clean gold (111) surface, ordered monolayer of the phosphonic acid C12H27O3P (R-PO(OH)2 → RPO3H* + ½ H2, R = dodecyl) by optB88-vdW on rev-vdW-DF2 geometries (remark: not checked against measurements; without the herringbone reconstruction; a small difference, which magnifies errors) -> grafting energy per additional molecule between grafting densities of 3.43 and 3.92 nm⁻² (negative = favourable) -1.7 eV, grafting energy per additional molecule between grafting densities of 3.92 and 4.58 nm⁻² (negative = favourable) -2.5 eV
amorphous In-Ga oxide (In:Ga = 2:1), O atom (bonded to 3 In and 1 Ga; 3.15 Å from the defect) at an O vacancy (charge +2; the missing O was bonded to 1 In and 2 Ga; nearest metals Ga at 2.3 Å, Ga at 2.4 Å, In at 2.4 Å, Ga at 3.1 Å and Ga at 3.1 Å) by r²SCAN (remark: not checked against measurements; a learned potential made the glass; the structure isn't a minimum in HSE06; includes a lasting rearrangement of the glass; without the cell's charged background, about 0.2 eV higher per unit of positive charge; with the core hole its sign may differ) -> initial-state contribution to the O 1s binding energy shift from the average over O atoms in the defect-free film 0.40 eV, initial-state oxygen 1s core-electron binding energy minus that of the same atom without the defect -0.07 eV
amorphous SiO2 with 4.1 OH per nm², reaction O-H* + PH2(tBu) → O-PH2* + isobutane (PH2(tBu) = (tert-butyl)phosphine), 1.45 nm² cell by r2SCAN+rVV10 (remark: not checked against measurements; one patch of a glass that a learned potential made; the slab has a lower form) -> reaction energy from the separated reactants to the separated products -0.38 eV
non-polar Pbcn phase of Hf<sub>0.5</sub>Zr<sub>0.5</sub>O<sub>2</sub> with 6.25% of the cations replaced by Te, stress-free, one quasi-random Hf15Zr15Te2O64 cell by PBEsol (remark: not checked against measurements) -> relative energy with respect to the ferroelectric Pca2_1 phase 88.0 meV per formula unit
NH2 adsorbed on Rh(111) precovered with 1.9 acac per nm², 1.57 nm² cell, acac: acetylacetonate by optB88-vdW//rev-vdW-DF2 (remark: the same calculation in rev-vdW-DF2 missed its lab check on clean surfaces; the clean surface's cell may differ in width) -> ΔE<sub>ads</sub> relative to the clean surface (positive = weaker adsorption) -0.07 eV
amorphous mixed oxide of indium, gallium and zinc in the atomic proportions 1:1:2, O atom (bonded to 1 In and 3 Zn at 1.94 to 2.14 Å), defect-free, quenched sample 4 by HSE06 on r2SCAN geometries (remark: such values missed their lab check; a learned potential made the glass) -> nuclear quadrupole coupling constant C_Q of ¹⁷O -1.43 MHz
amorphous indium gallium zinc oxide (In:Ga:Zn = 1:3:2 in atomic ratio) with interstitial hydrogen, charge +1, as a hydroxyl whose O is bonded to Zn at 2.07 Å, In at 2.12 Å, with the next O 2.01 Å from H by r²SCAN (remark: a learned potential made the glass; this method's wavenumbers just missed their lab check) -> O-H stretching vibration wavenumber without anharmonic correction 3552 cm^-1, d(O–H) 0.974 angstrom, Bader charge of H 0.58 e
C<sub>2</sub>H<sub>4</sub> adsorbed on Ni-terminated δ-Ni<sub>2</sub>Si(100) (axes b < a < c) by optB88-vdW//rev-vdW-DF2 (remark: the same calculation in rev-vdW-DF2 missed its lab check on binding energies) -> adsorption Gibbs free energy ΔG<sub>ads</sub>(T, p) at T = 200 °C and p = 10 Pa, harmonic approximation -0.14 eV, adsorption Gibbs free energy ΔG<sub>ads</sub>(T, p) at T = 300 °C and p = 10 Pa, harmonic approximation 0.09 eV, adsorption Gibbs free energy ΔG<sub>ads</sub>(T, p) at T = 400 °C and p = 10 Pa, harmonic approximation 0.32 eV